Computed values

According to SCAN+rVV10, PdCu4Ni2 (space group #2) has a DOS within ~0.2 eV of EF of 0.712 states/eV per atom.
According to r²SCAN, Mg3HgZn3O7 (space group #160) has an E_form of -1.96 eV/atom.
According to PBE0, Cs3Na3As2 (space group #156) has a calculated bandgap of 0.86 eV.
At the r²SCAN level, silver indium diselenide (AgInSe2) (space group #84) (under uniaxial strain of -1% in the [100] direction) shows a conduction-band effective mass of 0.41 m₀.
According to r²SCAN, CaPbSn2Te4 (space group #74) (ordered, space group Imma, 62% unlike pairs) has an E_form of -0.71 eV/atom.
At the r²SCAN level, RbSc5Te4Se4 (space group #8) (+1.2% equibiaxial strain in (001)) shows a lattice parameter along the a axis of 21.04 angstrom, a lattice parameter b of 4.085 angstrom, a lattice parameter c of 10.01 angstrom, a mass per unit volume of 4.556 g/cm^3, a mean NN distance of 2.829 angstrom and a minimum first-shell distance around Rb of 3.740 angstrom.
According to GGA-PBEsol, MgNa2SnS4 (space group #82) has a conduction-band effective mass of 0.33 m₀.
According to MS2, MgCu2SiSSe3 (space group Cm) (-1.6% biaxial strain in the (001) plane) has a mh* (harmonic average over directions) of 0.539 m₀.